{"compound": "stibivanite-2M (O5Sb2V)", "method": "r2SCAN+U+rVV10", "energy of formation [eV per atom]": -1.85}
{"compound": "cerium orthophosphate", "space_group": "No. 63", "measured": "CePO4 (monazite, P21/c): formation enthalpy = -464.6 kcal/mol", "method": "r2SCAN+U", "energy of formation [eV per atom]": -2.98}
{"compound": "Cl6KLiW", "space_group": "No. 47", "method": "r2SCAN+rVV10", "density [g/cm³]": 3.07, "energy above competing phases [meV/atom]": 167, "cohesive energy [eV/atom]": 3.55}
{"compound": "CuKSe", "space_group": "No. 194", "system": "gap: HSE06, wavelength: 808, thickness: 500", "method": "r2SCAN with independent particles and HSE06's gap, at long wavelengths", "long-wave refractive index by independent particles": 2.40, "long-wave birefringence by independent particles": 0.553}
{"compound": "As2Ge5Zn", "space_group": "No. 115", "method": "r2SCAN+rVV10", "volume [Å³ per atom]": 22.5}
{"compound": "Cr2OF5", "space_group": "C2", "method": "r2SCAN+U+rVV10", "density [g/cm³]": 4.07, "energy above competing phases [meV/atom]": 56}
{"compound": "AsEuSr", "space_group": "No. 139", "method": "DFT (r2SCAN)", "density [g/cm³]": 5.71, "energy above competing phases [meV/atom]": 32, "cohesive energy [eV/atom]": 3.41, "states at Fermi level [per eV per atom]": 0.34}
{"compound": "C7Si4Ta2", "space_group": "No. 164", "method": "DFT (PBE)", "net moment [μB per atom]": 0.00}
{"compound": "B4Re5V3", "space_group": "No. 6", "method": "DFT (r2SCAN)", "volume [Å³ per atom]": 11.1}
{"compound": "CdCu2HfTe4", "space_group": "No. 111", "method": "r2SCAN+rVV10", "volume [Å³ per atom]": 29.2}
{"compound": "F2O3Si2", "space_group": "No. 122", "method": "DFT (r2SCAN)", "net moment [μB per atom]": 0.00}
{"compound": "Gd2Hf4O11", "space_group": "No. 21", "method": "DFT (r2SCAN)", "net moment [μB per atom]": 0.00}